Task: estimate the r2SCAN+rVV10 result for the reaction TiCl4 → TiCl3* + Cl* (dissociative adsorption) on uncovered Rh(111) surface (periodic surface cell, 0.99 nm²) (remark: r2SCAN+rVV10's magnetism here may be an artefact).
Answer: zero-point correction to the activation barrier (from the adsorbed state) 0.00 eV, zero-point correction to the transition-state energy (relative to the separated reactants) 0.00 eV, zero-point correction to the adsorption energy before reaction 0.00 eV and zero-point correction to the reaction energy (from the separated reactants to the product) 0.01 eV

Task: estimate the HSE06-D3(BJ)//r2SCAN+rVV10 result for the etch step (*Si)GeHF2 + HCl(g) → *SiH + GeHClF2(g) (HCl breaking the last Ge-Si back bond) on Si(111) surface with each topmost Si atom bonded to one H atom (supercell cross-section 1.15 nm²) (remark: not checked against measurements).
Answer: adsorption energy before reaction (negative if bound) -0.29 eV, reaction energy (from the separated reactants to the separated products) -0.01 eV, reaction energy (from the separated reactants to the adsorbed products, before desorption) -0.26 eV and desorption energy of the gaseous product 0.25 eV

Q: What does optB88-vdW//rev-vdW-DF2 give for MoCl₄ surface species on an MoSi₂(112) slab (tetragonal, Si-terminated) (remark: the same calculation in rev-vdW-DF2 missed its lab check on binding energies)?
A: The harmonic free energy of adsorption at 10 Pa (200 °C) is -1.29 eV, the harmonic free energy of adsorption at 10 Pa (300 °C) is -1.02 eV and the harmonic free energy of adsorption at 10 Pa (400 °C) is -0.74 eV.

Q: What does scalar-relativistic CCSD(T) give for an isolated Be⁰–Ge⁰ atom pair (lowest-energy state found, with respect to the isolated atoms) (remark: not checked against measurements)?
A: The interaction energy (0.1 Å apart) is 8994.6 eV, the interaction energy (0.125 Å apart) is 6249.5 eV, the interaction energy (0.15 Å apart) is 4529.0 eV, the interaction energy (0.2 Å apart) is 2573.1 eV, the interaction energy (0.25 Å apart) is 1587.2 eV and the interaction energy (0.3 Å apart) is 1050.6 eV.

Task: estimate the optB88-vdW//r2SCAN+rVV10 result for the reaction [C2F3O2]* + Mo(CO)6 → [C2F3O2]Mo(CO)5* + CO at a full inhibitor layer of CF3COOH (bound by CF3COOH + OH* → C2O2F3* + H2O; 3.6 per nm²) on amorphous Al2O3 with 7.2 OH per nm² (1.11 nm² cell) (remark: not checked against measurements; an unconfirmed saddle; one patch of a glass that a learned potential made; the slab has a lower form).
Answer: transition-state energy (relative to the separated reactants) 0.74 eV and activation barrier (from the adsorbed state) 1.53 eV

Q: What does HSE06 on r2SCAN geometries give for an O atom (bonded to 3 In and 1 Zn; 3.00 Å from the defect) at an O vacancy (charge 0; the missing O was bonded to 1 In, 1 Ga and 1 Zn; nearest metals Ga at 1.5 Å, In at 1.7 Å, Zn at 2.3 Å, In at 3.2 Å and Zn at 3.4 Å) in amorphous multicomponent oxide with In, Ga and Zn cations in a mole ratio of 4:2:3 (remark: such values missed their lab check; a learned potential made the glass)?
A: The quadrupole coupling C_Q of ¹⁷O is 1.08 MHz.

Task: estimate the r2SCAN with HSE06 band edges result for interstitial P in zinc-blende GeSi (F-43m) (remark: a lower state may be missing; a charge may not be stable).
Answer: transition level above valence band (+1/0) 0.48 eV, transition level below conduction band (+1/0) 0.62 eV, transition level above valence band (0/-1) 0.66 eV and transition level below conduction band (0/-1) 0.43 eV

Q: What does r2SCAN on HSE06 geometries give for a B dopant on a Si site in alpha-quartz silica (P3₂21, No. 154) (charge +1, spin 1, about C2 symmetry, nucleus: O with 1 B at 1.47 Å and 1 Si at 1.69 Å, with the most spin, mean of 2 alike) (remark: a lower, rearranged state exists; HSE06, which gave the structure, may spread the hole too far; in a test radical the isotropic part was over 25% off the all-electron value)?
A: The isotropic ¹⁷O hyperfine coupling a is -30.9 MHz and the axial ¹⁷O hyperfine coupling b (A∥ = a + 2b) is -39.1 MHz.

Task: estimate the RPBE//r2SCAN+rVV10 result for the reaction O-H* + HfCp(NMe2)3 → O-Hf(C5H5)(NMe2)2* + HNMe2 (first ligand exchange) on monoclinic HfO₂(1̄11) with hydroxyl coverages of 2.3 OH/nm² (terminal) and 2.3 OH/nm² (bridging) (periodic surface cell, 1.31 nm²) (remark: not checked against measurements).
Answer: adsorption energy before reaction (negative if bound) 2.41 eV and reaction energy (from the separated reactants to the separated products, at the best site found) -0.43 eV

Q: What does HSE06 hybrid DFT give for Cs₄Au₇Sn₂ (R3̄m, No. 166) (after r2SCAN structural relaxation)?
A: The product ρλ of resistivity and mean free path (constant mean free path, along a) is 71.5 ×10⁻¹⁶ Ω m², the product ρλ of resistivity and mean free path (constant mean free path, along c) is 34.4 ×10⁻¹⁶ Ω m² and the product ρλ of resistivity and mean free path (constant mean free path, from the conductivity's mean over directions) is 52.6 ×10⁻¹⁶ Ω m².

Q: What does r2SCAN-D4//ωB97X-D3(BJ) give for the gas-phase DEA pathway of Co(SiCl₃)(CO)₂ with Co(SiCl₃)(CO)⁻ as the ionic fragment and CO as the neutral fragment (remark: not checked against measurements; a ground state's spin is unsure)?
A: The thermochemical threshold energy at 0 K is -1.03 eV.

Q: What does B3LYP-D4/C-PCM give for the first transition state in the aqueous cleavage of the Si-Si bond of Si(SiH3)(SnH3)(OH)-SiH3 (a cluster model of SiGeSn) by OH⁻ (3 further explicit waters, etchant at 1 mol/L, associative path; at this point: Si-O forms and H transfer)?
A: The Si-Si distance (bond to the leaving group) is 2.339 Å, the magnitude of the imaginary frequency is 668 cm-1, the Si-O distance (forming bond) is 2.749 Å and the angle between the forming bond and the bond to the leaving group is 73 degrees.

Q: What does one-shot HSE06 on r2SCAN+rVV10 orbitals and geometries give for a free-standing (11-20) film of 5 cation layers cut from α (corundum, R-3c) Ga2O3 (indexed on a 5.0 × 5.0 × 13.4 Å cell, bare) (remark: not checked against measurements; the k-mesh can miss a band edge)?
A: The electron affinity (from the bulk band edge, mean of both faces) is 4.59 eV.

Q: What does RPBE + transition-state theory with a kT/h prefactor give for a Si dangling bond (backed by three Si, a centre of the Pb family) near the interface of SiO2 on Si0.75Ge0.25(110) strained to Si (0.7 Å into the Si0.75Ge0.25 from interface 2, total charge 0, reaction: Si-H → bare Si + H in a nearby bond) (remark: one path at one site in one model; the same calculation in HSE06 missed its lab check)?
A: The log10 of the zero-point-corrected forward rate per second (at 125 °C) is -17.9, the log10 of the zero-point-corrected forward rate per second (at 400 °C) is -5.1, the log10 of the zero-point-corrected reverse rate per second (at 125 °C) is 6.0 and the log10 of the zero-point-corrected reverse rate per second (at 400 °C) is 9.1.

Task: estimate the ωB97M-V/C-PCM//B3LYP-D4 result for Si–Cl bond cleavage by F⁻ in Si(SiH₃)₃–Cl (a cluster model of halogen-etched silicon) in aqueous solution (no further explicit waters, etchant at 1 mol/L, direct path with no adduct) (remark: this method missed its lab check; no saddle was found, so a constrained structure stands in for it; with so few waters the separated reactants lie too high, so the etchant seems too reactive).
Answer: Gibbs energy of the transition state relative to the separated reactants (Si-F forms and Si-Cl breaks, 25 °C) 20.1 kJ/mol

Q: What does LAK on r2SCAN geometries give for a Ga atom (bonded to 5 O; 3.44 Å from the defect) at an O vacancy holding one H (charge -1; as H on metal; the missing O was bonded to 3 Ga; nearest metals Ga at 1.8 Å, Ga at 1.9 Å, Ga at 2.3 Å, Zn at 3.1 Å and Zn at 3.2 Å) in Ga-Zn-O in the amorphous phase (Ga:Zn at. ratio 1:1) (remark: such values missed their lab check; a learned potential made the glass; metals trap two of the electrons, and in HSE06 such forms are almost never as stable as charge +1)?
A: The quadrupole coupling C_Q of ⁷¹Ga is 15.0 MHz.